DFT results

formula  space group  functional  shear modulus [GPa]  tensile modulus [GPa]
Mo6Co5Si2  C2/m  r²SCAN  148  372
Y3AsS3  Pm-3m  r2SCAN+rVV10  53  130
Hf3Pt4  #148  r²SCAN  41  115
Tl2In3Re5O20  #15  r²SCAN  6  16
Fe2Al5  #194  r²SCAN  89  214
K2HgTiTe4  I-42m  r2SCAN+rVV10  13  33
Mg5PtV12O36  P-1  r²SCAN  40  98
Hf2Cd2N  #164  r²SCAN  72  180